chromium cobalt boride (Cr₂CoB₂) in Pnma, #62 / PBE / enthalpy of formation -0.12 eV/atom
half-Heusler BiLaPt in F4̄3m, #216 / LDA+U / volume per atom 26.4 A^3/atom